Simulation summary

[PBEsol] NbPtCu4 (F-43m), neutral point defect V_Pt, pure-element reservoirs, 24-atom supercell: ΔEf = 3.6 eV
[r²SCAN] Cd5ZnSe3Te3 (P3m1), P substituting for Te (site 2 of 3), 1 in 9: a-axis length = 4.375 Å, cell parameter along the c axis = 21.90 Å, doped-site bond distance d_avg, averaged over the 4 nearest neighbours = 2.399 Å, lattice volume change on a per-atom basis = -2.077 %
[PBEsol] Mn2Te3 (P63/mcm): a-axis length = 6.707 Å, cell parameter along the c axis = 5.615 Å, ρ = 7.481 g/cm3, average nearest-neighbor distance = 2.700 Å, minimum nearest-neighbour distance = 2.700 Å
[PBEsol] GaInO4Zn (R3m, #160), boron dopant on a zinc site, 1 out of 4: substitution energy E_sub = -0.4 eV
[HSE06] Sr2Pd5P2 (P4/mmm), point defect Ba_Sr (16-fold site), substituted fraction x = 1/8: substitution energy E_sub = 0.6 eV
[HSE12s] LaNiO6I(11-20) surface (P312), slab thickness = 5.2 Å: maximum atom-resolved spin moment = 0.962 μB
[LDA] Ag2In6Sn (Cm), neutral point defect Sn_In (site 6 of 6), simulation box of 27 atoms: average DOS within approximately ±0.4 eV of the Fermi level = 0.413 states/eV per atom
[r²SCAN] TiW2Mn(110) surface (F-43m), slab thickness = 6.5 Å (remark: doubtful): E_vac − EF = 4.7 eV
[rVV10] chromium disulfide (R3m), point defect Cl_S (site 1 of 2), substituted fraction x = 1/32: substitution energy E_sub = 0.4 eV
[vdW-DF2] RbCrCl3 (C2/c), (110) surface, 12.0 Å film (remark: not the ground state): E_vac − E_VBM = 4.0 eV
[PBEsol] NbPd5Zn (P4/mmm), neutral point defect V_Zn, simulation box of 28 atoms: average DOS within approximately ±0.4 eV of the Fermi level = 0.501 states/eV per atom
[r²SCAN] Lu2Sc2In2O (Fmmm): ρ = 7.513 g/cm3, average nearest-neighbor distance = 2.555 Å, avg. NN distance (Lu) = 2.581 Å
[EAM (force field)] Cu2Al(001) surface (Cmcm), slab thickness = 10.6 Å: γ_surf = 1.2 J/m²
[MACE-MPA-0 (machine-learned potential)] B4PAs2Sb (R3m), point defect Ge_B (next to 4 As), substituted fraction x = 1/16: substitution energy E_sub = 1.0 eV
[r²SCAN] Tl2InTiCl6 (R-3), point defect I_Cl, substituted fraction x = 1/18: total spin magnetic moment of the cell = 3 μB, maximum atom-resolved spin moment = 0.866 μB
[HSE06] uranous oxide (Fm-3m), point defect H_O, substituted fraction x = 1/16 (remark: doubtful: it includes the strain energy of another functional's geometry): substitution energy E_sub = -1.2 eV
[HSE06] YMn2Si2(100) surface (I4/mmm), slab thickness = 3.8 Å: net magnetization = 1.7 μB/atom
[PBEsol] Co5Ag3 (P1), point defect Mg_Ag (next to 6 Ag and 6 Co), substituted fraction x = 1/12: average DOS within approximately ±0.4 eV of the Fermi level = 1.086 states/eV per atom, spin polarization P close to the Fermi level = -70.42 %, total spin magnetic moment of the cell = 33.09 μB, maximum atom-resolved spin moment = 1.754 μB
[HSE06] URuB4 (Cmmm), neutral point defect V_B (site 3 of 3), simulation box of 24 atoms: average DOS within approximately ±0.4 eV of the Fermi level = 0.448 states/eV per atom
[LDA] Ba3Ag2Sn2(001) surface (C2/m), slab thickness = 7.8 Å: E_vac − EF = 2.5 eV
[PBEsol] NdNi2Ge2 (I4/mmm), (100) surface, 4.1 Å film: average nearest-neighbor distance = 2.376 Å, film thickness t from the outermost nuclear positions = 2.566 Å, minimum nearest-neighbour distance = 2.304 Å
[HISS] BeZnTe2, (010)-cut slab, film thickness ca. 8 Å, Miller–Bravais indices {11-20} in the hexagonal parent, S substitution at the outermost Te positions: calculated direct gap Eg,dir = 3.753 eV
[HSE06] Sr2CdPAs(110) surface (Cmc21), slab thickness = 12.6 Å: γ_surf = 0.9 J/m²
[WC] ordered Mo0.5W0.5Ni2Si3 (Pm): calculated energy gap = 0.0 eV